Simulation summary

According to DFT (r2SCAN), hexagonal CaNi$_{3}$Ga$_{2}$ in P6$_{3}$/mmc has a density of 6.39 g/cm^3, a ΔE vs. competing phases of 81 meV/atom, an atomisation energy per atom of 4.00 eV per atom and a N(E$_{F}$) of 0.48 per eV per atom.

According to r²SCAN+rVV10, KCrS2 in R-3m has a density of 3.20 g/cm^3, a ΔE vs. competing phases of -67 meV/atom and an atomisation energy per atom of 3.99 eV per atom.